DFT (r2SCAN) predicts that YAlTeO$_{6}$ (P312, No. 149) has a bulk modulus K of 166 GPa. Boltzmann transport in two models of scattering (r2SCAN's bands fitted to HSE06's, with spin-orbit coupling) predicts that HfTeSe (P3m1, No. 156) (temperature: 300, bands: hse06, doping: 20) has a two-signed thermoelectric power at T = 300 K of 0.0 μV K⁻¹. hybrid DFT (HSE06) predicts that 4H-InSb (P6$_{3}$mc, No. 186) (remark: without spin-orbit coupling) has a calculated band gap E$_{g}$ of 0.30 eV. In experiments on InSb (zincblende, F-43m), the band gap is 0.18 eV (298 K). DFT-PBEsol predicts that Sc$_{6}$O$_{5}$N (P-3m1, No. 164) has a calculated band gap E$_{g}$ of 0.00 eV. r2SCAN+U predicts that Mg2Zn3Ti5O15 (Cc) (remark: without LO-TO splitting) has a top zone-centre optical mode of 794 cm⁻¹. DFT (r2SCAN) predicts that RbSn$_{16}$Si$_{3}$Sb$_{3}$ (R3m, No. 160) has an average volume per atom of 34.9 Å3/atom. hybrid DFT (HSE06) predicts that AsP7 (P3m1) has a calculated smallest direct gap of 2.45 eV and a density of 2.27 g/cc. DFT-PBEsol predicts that B2 LaMg (Pm-3m, No. 221) has a density of 4.53 g/cc, an energy above the convex hull of competing phases of -7 meV/atom and a DOS at the Fermi level of 1.04 per eV per atom.